We ran r²SCAN on Ge(Si)–H(i) in quartz (SiO2) (No. 154) (charge +1, C1 symmetry, atom: the defect's H, with 1 O as neighbours) and found that its H...O separation to the closest acceptor toward which the O-H bond is directed is 1.94 Å, its donor–acceptor distance d(O···O) for the closest acceptor faced by O–H is 2.94 Å and its donor–hydrogen–acceptor angle for O–H and the nearest acceptor it faces (O) is 179 degrees.